DFT results

## In₀.₆₈₇₅Al₀.₃₁₂₅As₀.₆₈₇₅P₀.₃₁₂₅/InP, pseudomorphic on InP(110)
HSE06 + SOC results
electron barrier from the first layer into the second: -0.107 eV
hole barrier from the first layer into the second: 0.183 eV
computed first layer's gap: 1.308 eV
computed second layer's gap: 1.384 eV

## 1L-MoSSe (Se side down) contacted by Ru(101̄1)
r2SCAN+rVV10 with HSE06 band edges results
remark: this method failed a lab check: a barrier's change between two contacts, against spectra
electron barrier: 0.996 eV
hole barrier: 0.951 eV

## Pnma PtSi(101) on Pnma SnS(100)
r2SCAN+rVV10 results
remark: this method failed a lab check: work of separation
work of separation: 0.97 J/m²

## Mg in place of Ga at the interface of Pt(311) on GaN(10-10), 2.02×10¹⁴ per cm²
r2SCAN meta-GGA results
remark: the reference site may not be converged; an idealized interface; this method failed its lab check on Si and Ge
segregation energy (from the interior of GaN): -1.33 eV

## Al-terminated Ti₂AlN(0001) (211 MAX structure)–Sn(100) interface
r2SCAN+rVV10 results
work of separation: 1.55 J/m²
work of adhesion (at most twice the metal's surface energy): 1.19 J/m²
contact angle: 0 degrees
spacing: 2.57 Å

## Pd in place of Co at the interface of CoSi2(111) on Si(111), type B, 0.65×10¹⁴ per cm²
r2SCAN meta-GGA results
remark: the contact is strongly strained; an idealized interface; this method failed its lab check
segregation energy (from the interior of CoSi2): 0.52 eV

## PdGe(011) [Pnma]/GeO₂(101̄0) [P3₁21]
r2SCAN+rVV10 with HSE06 band edges results
remark: this method failed a lab check: a barrier's change between two metals on one substrate
electron barrier: 2.25 eV
hole barrier: 3.18 eV

## SrTiO₃(100) [Pm3̄m]/BiOCl(001) [P4/nmm] interface
r2SCAN+rVV10 results
work of separation: 0.56 J/m²
shortest distance across: 2.69 Å
interface dipole: 0.76 eV

## Si₃Ge with a La₀.₈Al₀.₂O₁.₂₉N₀.₁₄ overlayer
r2SCAN meta-GGA results
remark: a learned potential made the glass; this method failed its lab check
insulator density: 5.644 g/cm³
insulator's optical permittivity: 4.203

## P4/mmm Sr2Nb5O9(001) on P63/m Si3N4(10-10)
r2SCAN+rVV10 results
remark: this method failed a lab check: work of separation
work of separation: 1.98 J/m²

## Ti₃Al(101̄0) [P6₃/mmc]/MoTe₂(0001) [P6₃/mmc] interface
r2SCAN+rVV10 results
remark: this method failed a lab check: work of separation
work of separation: 1.35 J/m²

## Cmcm ZrTe5(010) on Immm Sr2PdO3(001)
r2SCAN+rVV10 with HSE06 band edges results
remark: this method failed a lab check: a barrier's change between two metals on one substrate
electron barrier: 1.10 eV
hole barrier: 0.93 eV

## interface between NiGe and 4H-SiC(0001)
r2SCAN with HSE06 band edges results
remark: this method failed its lab check
electron barrier: 1.59 eV
hole barrier: 1.54 eV

## ZrGe(110) [Pnma]/ZrAl₃(001) [I4/mmm] interface
r2SCAN+rVV10 results
work of separation: 2.19 J/m²
shortest distance across: 2.51 Å
contact potential: -0.28 eV

## substitutional In on the Ga site at the As-terminated ErAs(001)/GaAs(001) interface, 1.56×10¹⁴/cm²
r2SCAN meta-GGA results
remark: the Fermi level reaches a band edge; an idealized interface; this method failed its lab check on Si and Ge
electron barrier: 0.99 eV
hole barrier: -0.03 eV

## 1L-ZrS₃ contacted by Ta₂Se
r2SCAN+rVV10 with HSE06 band edges results
remark: this method failed a lab check: a barrier's change between two contacts, against spectra
electron barrier: 0.115 eV
hole barrier: 1.909 eV

## Cu₃Be/SiO₂ interface
r2SCAN meta-GGA results
remark: a learned potential made the glass
effective work function: 4.065 eV
work function of the parted electrode: 4.296 eV
unrelaxed work of separation: 0.523 J/m²

## largely disordered Y/ZrO₂ interface
r2SCAN meta-GGA results
remark: a learned potential made the glass
work function of the parted electrode: 3.077 eV
unrelaxed work of separation: 5.214 J/m²

## HfGe₂(010) [Cmcm]/Ba₃In₂O₆(001) [I4/mmm]
r2SCAN+rVV10 with HSE06 band edges results
remark: this method failed a lab check: a barrier's change between two metals on one substrate
electron barrier: 0.07 eV
hole barrier: 2.05 eV

## interface between Nb₃In and 6H-SiC(0001̄)
r2SCAN with HSE06 band edges results
remark: this method failed its lab check
electron barrier: 1.55 eV
hole barrier: 1.36 eV

## interface between PtSi and InAlAs₂(110)
r2SCAN meta-GGA results
interface energy: 0.77 J/m²

## TiO₂(110) [P4₂/mnm] on a MgF₂(110) [P4₂/mnm] substrate
r2SCAN+rVV10 with HSE06 band edges results
valence offset (film less substrate): 2.92 eV
conduction offset (film less substrate): -3.33 eV

## Pt2Sn3 on ZnO(000-1)
r2SCAN with HSE06 band edges results
remark: this method failed its lab check
electron barrier: 0.54 eV
hole barrier: 1.96 eV

## interface between YB₁₂ and AlGaN₂(0001̄)
r2SCAN with HSE06 band edges results
remark: this method failed its lab check
electron barrier: 0.70 eV
hole barrier: 3.48 eV